HgS₂Zn in #156
functional: Stillinger-Weber (force field)
C44: 22.89 GPa